Calculated properties

CdTe (cadmium telluride), F at the Te position (F_Te), charge state -1, C_2v symmetry by RPBE at r²SCAN's lattice => mean F–Cd distance over 2 neighbors of the defect F atom in a 64-site cell with one k-point 2.263 Å
amorphous oxide of In and Ga in the atomic ratio 1:1, O atom (neighbours Ga at 1.87 Å (which has 4 O), Ga at 1.99 Å (5 O), In at 2.06 Å (4 O); 3.91 Å from the defect) at an O vacancy (charge 0; the missing O was bonded to 3 Ga; nearest metals Ga at 1.4 Å, Ga at 1.9 Å, Ga at 2.3 Å, In at 3.4 Å and Ga at 3.7 Å), broadened by 1 eV, energy scale aligned to the experimental peak of ZnO by r²SCAN with half a core hole (remark: not checked against measurements; a learned potential made the glass) => cross section at the 1st of 5 maxima in the O K-edge NEXAFS spectrum 0.94 Mb, σ_peak (O K-edge, 2nd of 5 peaks) 0.82 Mb, photoabsorption cross-section σ at the 3rd of 5 O K-edge peaks 0.74 Mb, O K-edge absorption cross section at the 4th of 5 peaks 0.96 Mb, O K-edge absorption cross section at the 5th of 5 peaks 0.64 Mb
adsorbed SiH3Cl on the Si-terminated tetragonal-phase WSi2(112) slab with a preadsorbed N(CH3)2 coverage of 4.0 nm⁻², 1.24 nm² surface supercell by rev-vdW-DF2 => net Bader charge of the adsorbate -0.01 e, adsorption-induced work function change 0.24 eV, upper end of the adsorbate's harmonic vibrational spectrum 2193 cm^-1
gas-phase dissociative ionization e⁻ + SiPhF3 → SiPhF2⁺ + F + 2 e⁻ by CCSD(T)//ωB97X-D3(BJ) (remark: not checked against measurements) => thermochemical threshold at 0 K 14.15 eV
bilayer of H-WSTe (S-W-Te from the bottom) on H-WSTe (Te-W-S from the bottom) in AbA CbC stacking, atomic planes listed from the bottom, A/B/C for anions and a/b/c for cations by HSE06-D3(BJ) on r²SCAN+rVV10 geometries (remark: not checked against measurements; sensitive to the layer spacing, which this method didn't relax) => relative stacking energy (AbA BaB set to zero) -10.24 meV per unit cell
RuSi (ruthenium monosilicide) in Pm-3m, Cu at the Ru position (Cu_Ru), chemical potentials bounded by the elemental phases or spontaneous vacancy formation, competing compounds not considered by RPBE on r²SCAN geometries (remark: not checked against measurements) => defect formation energy of dissolved Cu, Ru-rich chemical potentials, bulk Cu reference 1.70 eV, defect formation energy of dissolved Cu, Si-rich chemical potentials, bulk Cu reference 1.23 eV
hydroxylated α-cristobalite SiO2(101) (single silanols, 4.9 OH/nm²), reaction O-BCl2* + N2H4 → O-BCl(NHNH2)* + HCl (co-reactant's ligand exchange; following O-H* + BCl3 → O-BCl2* + HCl; the grafted B is bonded to one O of the surface), 1.63 nm² surface cell by r²SCAN+rVV10 (remark: the saddle covers only part of the step) => zero-point energy correction to the activation barrier from the adsorbed state -0.06 eV, zero-point vibrational energy (ZPVE) correction to the transition state energy with respect to the isolated reactants 0.08 eV
amorphous phase of In-Ga-Zn-O with 2:1:2 cation stoichiometry, O atom (bonded to 1 In and 3 Zn; 3.38 Å from the defect) at an O vacancy (charge +2; the missing O was bonded to 1 In, 1 Ga and 1 Zn; nearest metals Zn at 2.7 Å, Zn at 2.7 Å, Ga at 2.8 Å, In at 3.1 Å and Ga at 3.6 Å) by LAK on r²SCAN geometries (remark: such values missed their lab check; a learned potential made the glass; includes a lasting rearrangement of the glass) => ¹⁷O C_Q -2.70 MHz
surface reaction CCHCHC_ads → CHCHC_ads + C_ads over Rh(100) by harmonic transition-state theory on r²SCAN+rVV10//rev-vdW-DF2 (remark: the same calculation in rev-vdW-DF2 missed its lab check on barriers) => log10 of the forward rate coefficient in s⁻¹ at 200 °C -0.4, log10 of the forward rate coefficient in s⁻¹ at 300 °C 1.9, log10 of the forward rate coefficient in s⁻¹ at 400 °C 3.6, 300 °C reverse rate constant per site at unit coverages, log10(k/s⁻¹) 1.0
reaction SiHCl3* → SiHCl2* + Cl* on Si-terminated PtSi(011) (axes b < a < c) precovered with 3.8 CH2CHCH2 per nm², 1.58 nm² surface supercell by harmonic transition-state theory on r²SCAN+rVV10//rev-vdW-DF2 (remark: the same calculation in rev-vdW-DF2 missed its lab check on clean surfaces' barriers; the barrier may be too high, as the path starts above the reactants' lowest state; the layer rearranges into a higher form than its reference, and a lower one may exist; DFT didn't follow the whole path) => log10 of the forward rate coefficient in s⁻¹ at 200 °C -6.9, log10 of the forward rate coefficient in s⁻¹ at 300 °C -3.7, log10 of the forward rate coefficient in s⁻¹ at 400 °C -1.4, 300 °C reverse rate constant per site at unit coverages, log10(k/s⁻¹) -10.4, log10 of the reactive sticking probability at 300 °C, assuming no blocking by the layer -16.0
CaAg2 in Imma by r²SCAN (remark: not checked against measurements) => squared Drude plasma frequency (ħω_p)² along a 34.6 eV², bb component of the squared intraband plasma frequency, (ħω_p,bb)² 22.8 eV², square of the intraband plasma energy along the c axis 26.0 eV²
amorphous oxide of Ga and Zn in the atomic ratio 1:1, Zn atom (with a share of the trapped electrons; neighbours O at 1.92, 1.99 and 2.00 Å; nearest metal Zn at 2.55 Å; 1.64 Å from the defect) at an O vacancy (charge 0; the missing O was bonded to 1 Ga and 3 Zn; nearest metals Zn at 1.6 Å, Zn at 1.6 Å, Zn at 1.9 Å, Ga at 2.2 Å and Ga at 3.2 Å) by HSE06 ΔSCF on r²SCAN geometries (remark: not checked against measurements; a learned potential made the glass) => zinc 2p core-level binding energy minus its mean value in the film without defects 0.03 eV
4H-SiC in P63mc, F on C's site next to a vacancy of C, on the quasi-cubic site of C and the quasi-cubic site of C, net spin 0 μB at charge +3 and 1 μB at charge +2, in a metastable form at charge +3 by DD-r²SCAN (remark: such values missed their lab check) => PL band width W(0 K) for electron capture by the +3 state 0.41 eV
oxidative attack of ClO⁻ on the Si–Si bond of the SiH(OH)2–SiH3 cluster model of Si in water, stepwise oxidative pathway, 1 M etchant, 3 added explicit waters by ωB97M-V/SMD//B3LYP-D4 (remark: this method missed its lab check) => ΔG_RC relative to isolated reactants (T = 25 °C) 12.8 kJ/mol, activation free energy from the separated reactants to the first transition state (Si–O bond formation) at 25 °C 34.2 kJ/mol, Gibbs free energy of the intermediate (adduct) relative to the separated reactants at 25 °C 19.0 kJ/mol, Gibbs energy of the second transition state relative to the separated reactants (Si-O forms, Si-Si breaks and O-Cl breaks, 25 °C) 35.7 kJ/mol, relative free energy of the product complex (PC) at 25 °C, with the sum of the isolated reactants set to zero -523.5 kJ/mol
amorphous Ga-Zn oxide (Ga:Zn = 2:1), O atom (bonded to 1 Ga and 2 Zn; 2.41 Å from the defect) at an O vacancy (charge 0; the missing O was bonded to 2 Ga and 2 Zn; nearest metals Ga at 1.6 Å, Ga at 1.8 Å, Zn at 2.5 Å, Zn at 2.6 Å and Zn at 2.8 Å) by r²SCAN (remark: such values missed their lab check; a learned potential made the glass) => ¹⁷O C_Q 5.52 MHz, electric field gradient asymmetry parameter 0.16
aminated monoclinic HfO2(001), with 3.8 bridging NH2 and 3.8 bridging OH per nm², band of the wag of NH2 bonded to two Hf (mixed with the twist of NH2 bonded to two Hf; 3 modes per cell) at the reacting site before the step N-H* + HfCl4 → N-HfCl3* + HCl, 1.1 nm² cell by rev-vdW-DF2 (remark: such values missed their lab check in r2SCAN+rVV10) => intensity-weighted band center in the harmonic approximation 707 cm^-1
step in which adsorbed Hf(NH)F and adsorbed H react to give adsorbed Hf(NH) and adsorbed HF on Hf/N-terminated HfN(100) by r²SCAN+rVV10//rev-vdW-DF2 (remark: the same calculation in rev-vdW-DF2 missed its lab check; freeing the products takes more than this barrier; the path's real top is probably higher; a lower minimum lies just before the saddle; only an estimate, as no saddle converged; a reactant or product has no intact minimum) => barrier height from the separately adsorbed reactants 3.25 eV
inward migration of Cl at the Si-terminated t-MoSi2(112) surface, 1.2 × 10¹⁴ Cl atoms/cm², migration from the most favorable site no deeper than 2.15 Å to the most favorable one 2.15–4.3 Å deep by BEEF-vdW on rescaled rev-vdW-DF2 geometries (remark: not checked against measurements; a host atom moved far off its site; metastable, as a structure with a displaced host atom lies over 1 eV lower; the saddle leads to a state with a displaced host atom; not the effective barrier, as the route passes a lower minimum that would trap the atom) => saddle-point energy relative to the initial site, ZPE not included 1.11 eV
amorphous oxide of Ga and Zn in the atomic ratio 1:2, O atom (of a hydroxyl; neighbours Ga at 1.88 Å (which has 4 O), Zn at 1.99 Å (4 O); H at 0.989 Å; 0.99 Å from the defect) at interstitial H (charge +1; as a hydroxyl; nearest metals Ga at 2.4 Å, Zn at 2.4 Å, Zn at 2.4 Å, Zn at 2.7 Å and Zn at 2.9 Å), broadened by 1 eV, energy scale aligned to the experimental peak of ZnO by LAK with a full core hole on r²SCAN geometries (remark: not checked against measurements; a learned potential made the glass; includes a lasting rearrangement of the glass) => O K-edge XAS cross section at the maximum of the sole peak 1.82 Mb
surface reaction cyclo[C(CH2CH3)CH2CH2CH2CH]* → cyclo[C(CH2CH3)CH2CH2CHCH]* + H* over the Al-terminated (10-11) plane of Ni2Al3 by optB88-vdW//rev-vdW-DF2 (remark: not checked against measurements) => reaction energy at infinite separation of the adsorbed species -0.13 eV
TiSi2 (titanium disilicide) in Cmcm, carbon trapped by the silicon vacancy, minimum-energy V_Si site, local environment of C: 2 Si, 2 Ti by r²SCAN+rVV10 on rescaled r²SCAN geometries (remark: not checked against measurements) => binding energy E_b between the vacancy and the C interstitial (zero-point vibrations omitted, positive if binding is favourable) 1.25 eV, E_b(C–vacancy) for interstitial C (positive = bound, incl. r²SCAN ZPE) 1.30 eV
C-type Dy2O3, Au on the Dy site, substitutional on Wyckoff site 24d with 6 oxygen atoms around it at a mean 2.28 Å, each species in equilibrium with its pure element by rev-vdW-DF2 with HSE06 band edges (remark: the guest's 4f shell is frozen; not checked against measurements) => formation energy (E_F = E_g/2) 9.75 eV, most stable charge state with the Fermi level at midgap -2 e
an As dangling bond (backed by two Ga) near the interface of Al2O3 on As-terminated GaAs(001), 0.7 Å into the GaAs from interface 1, the upper As-terminated (001) face of GaAs against Al2O3, total charge +1, reaction: As-H → bare As + H in a nearby bond by HISS (remark: one path at one site in one model; a route with other bond changes is lower; the bonds that change differ from those named; not checked against measurements) => transition-state total energy relative to the neutral passivated site plus a hole at the GaAs valence-band edge 1.72 eV
CF2 on GaAs(100) (2×2) with As dimers each bearing a single H, molecularly adsorbed at 0.78 per nm² by rev-vdW-DF2//r²SCAN+rVV10 (remark: not checked against measurements; at best metastable, as a reacted form is lower in r2SCAN+rVV10; a bond of the surface opens) => E_ads (negative for stable adsorption) -1.24 eV